DFT-PBEsol gives the band of the antisymmetric Si-H stretch of SiH3 bonded to Ge (2 modes per cell) at the reacting site after the step SiH3Cl(g) → SiH3* + Cl* (at the two atoms of one dimer (bare Ge and bare Ge)) on otherwise hydrogen-saturated 2×1 silicon (001) surface (2.4 nm² supercell) (remark: not checked against measurements; the product may have lower forms; rough, from few k-points) an infrared intensity (per cell, summed over both in-plane directions) of 120 km/mol.